First-principles data

We ran SevenNet-0 (machine-learned potential) on the (010) surface of NaGaO2 (Pna21) (3.6 Å film) and found that its E_surf is 0.97 J/m2.

When a neutral silicon-site vacancy (V_{Si}) (4-fold site) in Ca2Cu4ZnSi3 (P-4m2, No. 115) (30-site supercell) is calculated with DFT-r2SCAN, the average outward relaxation of the first-neighbor shell around the defect is 0.086 angstrom and the maximum displacement of a host atom from its unrelaxed position is 0.131 angstrom.

We ran DFT-PBEsol on the (110) surface of Ca2AgIn (Pmma) (9.1 Å film) and found that its avg. NN distance rNN is 3.054 angstrom, its film thickness (nucleus to nucleus) is 7.821 angstrom and its minimum atomic pair distance r_min is 2.928 angstrom.

When Fe3Co4Ge2 (P-3m1) is calculated with r2SCAN+rVV10, the electronic density of states near the Fermi level (within about 0.4 eV) is 0.383 states/eV per atom, the degree of spin polarisation around EF is -19.23 % and the highest spin magnetic moment among all atomic sites is 3.092 Bohr magnetons.

We ran r2SCAN50 on MgCd2O3 (Cmc21) and found that its calculated widest DOS gap near the Fermi level EF is 5.341 eV and its calculated highest occupied to lowest unoccupied eigenvalue gap is 5.341 eV.

When VW3Rh8 (C2/m, No. 12) is calculated with DFT-r2SCAN, the heat of formation is -0.20 eV atom⁻¹.

When cadmium incorporated on the aluminum sublattice (Cd_{Al}) in In5AlP4As2 (Pm, No. 6) (1 of 4 replaced) is calculated with r2SCAN+rVV10, the calculated widest DOS gap near the Fermi level EF is 0.992 eV and the calculated highest occupied to lowest unoccupied eigenvalue gap is 0.000 eV.

When Yb4H4Br3Cl (I4mm, No. 107) is calculated with DFT-PBEsol, the G_VRH is 17.56 GPa, the E_VRH is 41.74 GPa, the highest phonon frequency at q = 0 for the cell used in the calculation is 1067 cm^-1, the excess enthalpy over a mechanical mixture of P4/nmm YbHCl and P4/nmm YbHBr is 5.285 meV atom⁻¹, the Voigt-Reuss-Hill Poisson ratio ν_VRH is 0.188 and the longitudinal sound velocity vl (polycrystalline) is 2.479 km s⁻¹.

When a neutral boron-site vacancy (V_{B}) (site 2 of 3) in ScAl2B3N6 (Cm, No. 8) (36-site supercell) is calculated with HSE12 (remark: doubtful), the calculated widest DOS gap near the Fermi level EF is 2.679 eV.

When Lu2AlGaC2 (Pm, No. 6) is calculated with DFT-PBEsol, the bulk modulus K is 115 GPa.

We ran DFT-PBEsol on niobium incorporated on the titanium sublattice (Nb_{Ti}) (site 2 of 3) in MgTi5Ni6 (C2/m, No. 12) (1 of 10 replaced) and found that its electronic density of states near the Fermi level (within about 0.4 eV) is 0.946 states/eV per atom.

We ran DFT-HSE06 on BaTiO3 (Amm2, No. 38) and found that its calculated widest DOS gap near the Fermi level EF is 3.744 eV and its calculated highest occupied to lowest unoccupied eigenvalue gap is 3.744 eV. Experiment gives BaTiO3 (tetragonal perovskite) a band gap of 3.2 eV (approximate value).

We ran MACE-MPA-0 (machine-learned potential) on the (100) surface plane of Cu2SiSSe2 (Cmc2_1, No. 36) (17.0 Å thick film) and found that its E_surf is 0.14 J/m2.

When cadmium incorporated on the niobium sublattice (Cd_{Nb}) (4-fold site) in Nb3Si2 (P4/mbm, No. 127) (1 of 18 replaced) is calculated with r2SCAN-L, the substitution energy E_sub is 1.53 eV.

We ran HSEsol on TiNi (Cmcm) and found that its electronic density of states near the Fermi level (within about 0.4 eV) is 0.447 states/eV per atom.

When Ag5Al (P-3m1) is calculated with DFT-PBEsol, the heat of formation is -0.04 eV atom⁻¹.